Calculated properties

Compound; Symmetry; Method; Result
In₄BP₂Sb₃; R3m, no. 160; PBEsol; lowest Γ-point phonon frequency excluding acoustic modes (imaginary reported as negative) 24.89 cm-1
TiNbSiC; P63mc; r²SCAN+SOC; DOS within ~0.2 eV of EF 0.399 states/eV per atom